r2SCAN+rVV10 predicts that AuRbPo<sub>2</sub> in P4/mbm, No. 127 has a principal EFG component V<sub>zz</sub> at the Rb site of 0.58 ×10²¹ V/m², an EFG asymmetry parameter η at the Rb site of 0.00, a magnitude of the Rb quadrupole coupling constant of 1.87 MHz, a highest Rb NQR frequency of 0.935 MHz, a principal EFG component V<sub>zz</sub> at the Po site of -124 ×10²¹ V/m² and an EFG asymmetry parameter η at the Po site of 0.15.
r2SCAN meta-GGA gives Cs2GeW3O12 in C2 a principal EFG component V<sub>zz</sub> at the Cs site of -2.34 ×10²¹ V/m², an EFG asymmetry parameter η at the Cs site of 0.39, a magnitude of the Cs quadrupole coupling constant of 0.194 MHz, a highest Cs NQR frequency of 0.041 MHz, a principal EFG component V<sub>zz</sub> at the Ge site of -1.41 ×10²¹ V/m² and an EFG asymmetry parameter η at the Ge site of 0.12.
r2SCAN meta-GGA predicts that Sn<sub>3</sub>Rh<sub>4</sub>Ca<sub>2</sub>Ge in P-4m2, No. 115 has a principal EFG component V<sub>zz</sub> at the Ca site of 0.59 ×10²¹ V/m², an EFG asymmetry parameter η at the Ca site of 0.34, a magnitude of the Ca quadrupole coupling constant of 0.582 MHz, a highest Ca NQR frequency of 0.123 MHz, a principal EFG component V<sub>zz</sub> at the Ge site of -4.87 ×10²¹ V/m² and an EFG asymmetry parameter η at the Ge site of 0.00.
r2SCAN meta-GGA predicts that GaSc<sub>3</sub>O in C2/m, No. 12 has a principal EFG component V<sub>zz</sub> at the Ga site of 2.20 ×10²¹ V/m², an EFG asymmetry parameter η at the Ga site of 0.21, a magnitude of the Ga quadrupole coupling constant of 9.10 MHz, a highest Ga NQR frequency of 4.58 MHz, a principal EFG component V<sub>zz</sub> at the O site of 3.26 ×10²¹ V/m² and an EFG asymmetry parameter η at the O site of 0.27.
r2SCAN meta-GGA predicts that Ir<sub>6</sub>CrNb in P-6m2, No. 187 has a principal EFG component V<sub>zz</sub> at the Nb site of -2.94 ×10²¹ V/m², an EFG asymmetry parameter η at the Nb site of 0.00, a magnitude of the Nb quadrupole coupling constant of 22.8 MHz, a highest Nb NQR frequency of 3.79 MHz, a principal EFG component V<sub>zz</sub> at the Cr site of -0.87 ×10²¹ V/m² and an EFG asymmetry parameter η at the Cr site of 0.00.
r2SCAN meta-GGA gives Al<sub>2</sub>Fe<sub>7</sub> in P-3m1, No. 164 a principal EFG component V<sub>zz</sub> at the Al site of -0.04 ×10²¹ V/m².
r2SCAN meta-GGA gives Re<sub>2</sub>P in Pnma, No. 62 a principal EFG component V<sub>zz</sub> at the P site of -4.41 ×10²¹ V/m² and an EFG asymmetry parameter η at the P site of 0.74.
r2SCAN meta-GGA gives TiFeCu<sub>6</sub>Se<sub>8</sub> in P-42m, No. 111 a principal EFG component V<sub>zz</sub> at the Fe site of -0.54 ×10²¹ V/m², an EFG asymmetry parameter η at the Fe site of 0.00, a principal EFG component V<sub>zz</sub> at the Ti site of 0.11 ×10²¹ V/m², an EFG asymmetry parameter η at the Ti site of 0.00, a magnitude of the Ti quadrupole coupling constant of 0.659 MHz and a highest Ti NQR frequency of 0.141 MHz.
r2SCAN+rVV10 gives RuSiON<sub>5</sub>H<sub>12</sub>F<sub>7</sub> in Pc, No. 7 a principal EFG component V<sub>zz</sub> at the O site of 8.95 ×10²¹ V/m², an EFG asymmetry parameter η at the O site of 0.02, a magnitude of the O quadrupole coupling constant of 5.54 MHz and a highest O NQR frequency of 1.66 MHz.
r2SCAN+rVV10 gives RbBiSiS4 in P21/c a principal EFG component V<sub>zz</sub> at the Rb site of 2.37 ×10²¹ V/m², an EFG asymmetry parameter η at the Rb site of 0.21, a magnitude of the Rb quadrupole coupling constant of 7.65 MHz, a highest Rb NQR frequency of 3.85 MHz, a principal EFG component V<sub>zz</sub> at the Bi site of 12.5 ×10²¹ V/m² and an EFG asymmetry parameter η at the Bi site of 0.23.
r2SCAN meta-GGA predicts that VLaSe<sub>3</sub> in Pnma, No. 62 has a principal EFG component V<sub>zz</sub> at the La site of -1.77 ×10²¹ V/m², an EFG asymmetry parameter η at the La site of 0.27, a magnitude of the La quadrupole coupling constant of 8.81 MHz, a highest La NQR frequency of 1.87 MHz, a principal EFG component V<sub>zz</sub> at the V site of 1.55 ×10²¹ V/m² and an EFG asymmetry parameter η at the V site of 0.83.
r2SCAN meta-GGA predicts that Al<sub>2</sub>ZnSe<sub>2</sub>S<sub>2</sub> in C2, No. 5 has a principal EFG component V<sub>zz</sub> at the Zn site of -1.08 ×10²¹ V/m², an EFG asymmetry parameter η at the Zn site of 0.94, a magnitude of the Zn quadrupole coupling constant of 3.20 MHz, a highest Zn NQR frequency of 0.855 MHz, a principal EFG component V<sub>zz</sub> at the Se site of -15.1 ×10²¹ V/m² and an EFG asymmetry parameter η at the Se site of 0.24.